DFT results

1. diamond cubic Si (Fd-3m), (001) surface, 5.4 Å film, hydrogen-capped: DFT-PBE ionization potential 5.4 eV